Simulation summary

| Crystal | Functional | Log10 of the contact resistivity in Ω cm² |
|---|---|---|
| sample 6 of the Si/amorphous Ti0.50Si0.50 junction with Si replaced by As at site 10 of the film (neighbour shell of 4 Ti and 4 Si) | a tunnelling model on HSE06 with spin–orbit coupling | -9.21 |
| Si0.5Ge0.5 contacted by amorphous Ti0.50(Si,Ge)0.50 with gallium substituted for germanium at site 15 of the film (adjacent to 5 Ti, 2 Ge and 2 Si, wide sample 4) | a tunnelling model on r2SCAN (VASP, relaxed) | -9.03 |
| phosphorus dopant occupying germanium site 5, next to 4 Ti and 2 Ge atoms, in layer 1 of the interface between Si0.5Ge0.5 and amorphous Ti0.50(Si,Ge)0.50 (wide sample 9) | a tunnelling model on r2SCAN (VASP, relaxed) | -8.89 |
| substitutional Sb on Si site 1 of plane 4, with 4 Si nearest neighbors, in sample 11 of an amorphous Ti0.50Si0.50 contact to Si | a tunnelling model on r2SCAN (VASP, relaxed, k points: 4, spin orbit: False) | -9.45 |